Calculated properties

compound  symmetry  system  lab value  functional  remark  result
Mg3HfIn4  C2/m  Zn_Mg (next to 4 Hf and 8 In), on 1 of 12 sublattice sites  -  DFT-HSE06  -  substitutional energy 0.07 eV
Al4TiGeO10  Amm2  neutral V_O (next to 3 Al and 1 Ti), 48-atom cell, μi = μi(pure element)  -  r2SCAN+D3(BJ)  -  ΔEf 6.95 eV
ZrTiN  Pmn21  -  -  DFT-r2SCAN  -  formation energy from the elements -1.39 eV per atom
InSnBr3 (11-20) surface  R3c  d_slab = 11.9 Å  -  DFT-PBEsol  doubtful: the cells may differ in a second way, such as a distortion that only some of them made, so their differences needn't come from the stated change  IP 5.83 eV
Al2B5N7  Cm  neutral B vacancy (site 2 of 3), 42-atom cell  -  DFT (LDA)  -  total magnetization of the cell 0.999 Bohr magnetons; maximum local spin moment 0.609 Bohr magnetons
SrCaIr2Si2  P4mm  neutral Ir vacancy, 24-atom cell  -  r2SCAN+rVV10  -  D(E) averaged from about 0.4 eV below to about 0.4 eV above EF 0.477 states/eV per atom
RhAsS  P213  -  RhAsS (phase not stated): band gap 1.2 eV  DFT-HSE06  -  computed E_gap 1.96 eV
SnSi8C  Cm  -  -  MACE-MPA-0 (machine-learned potential)  -  G_VRH 36.22 GPa; Hill Young's modulus EH 92.68 GPa; Poisson's ratio (Hill) 0.279; Vickers hardness (empirical model) 5.470 GPa; isotropic aggregate VP 6.256 km s⁻¹; polycrystalline shear wave velocity 3.462 km s⁻¹
HfZrSe4I4  P1  -  -  HSE06+D3  -  crystal density 5.512 g/cc; average nearest-neighbor distance ⟨dNN⟩ 2.643 Å; length of lattice vector a 7.283 Å; lattice constant b 7.317 Å; mean interatomic distance between zirconium and its 9 nearest neighbouring atoms 2.928 Å; mean interatomic distance between hafnium and its 9 nearest neighbouring atoms 2.911 Å
NbW4Mo  C2/m  -  -  PET-OMAD-S (machine-learned potential)  without LO-TO splitting  highest-frequency Γ mode without LO–TO splitting 259 cm⁻¹
MgAu2ZnAl  P3m1  neutral Al-on-Mg antisite, 30-atom cell  -  DFT-PBEsol  -  D(E) averaged from about 0.4 eV below to about 0.4 eV above EF 0.251 states/eV per atom
Mn2Al (110) surface  I4/mmm  d_slab = 9.7 Å  -  DFT-HSE06  doubtful: it includes the strain energy of another functional's geometry  specific surface energy 2.27 J/m²
Ba2CuTeO6  I4/mmm  Se_Te, on 1 of 4 sublattice sites  -  MACE-MPA-0 (machine-learned potential)  -  substitutional energy 2.41 eV
NpOS  P4/nmm  -  -  DFT-r2SCAN  doubtful  D(E) averaged from about 0.4 eV below to about 0.4 eV above EF 0.799 states/eV per atom; degree of spin polarisation around EF 99.62 %
LaYFe2CGe2 (010) surface  Cm  d_slab = 8.0 Å  -  PET-OMat-S (machine-learned potential)  -  specific surface energy 1.62 J/m²
MgSc4PdCu2 (11-20) surface  R-3m  d_slab = 7.0 Å  -  r2SCAN+D3(BJ)  -  D(E) averaged from about 0.2 eV below to about 0.2 eV above EF 0.998 states/eV per atom